DFT results

We ran vdW-DF3-opt2 on Zr2RuGa3(10-10) surface (P6_3/mmc) (film thickness 13.5 Å) and found that its E_vac − E_F is 3.91 eV.
We ran DFT-HSE06 on SbVO4 (Pbcn) (remark: doubtful: two programs disagree under PBEsol) and found that its b is 12.34 Å.
We ran DFT-PBEsol on IrCo2NiGa4(10-10) surface (R-3m) (film thickness 3.6 Å) and found that its magnetic moment is 0.18 μB/atom.
We ran DFT-HSE06 on Sr6Se2TeS3 (Cm) and found that its computed E_gap is 2.78 eV.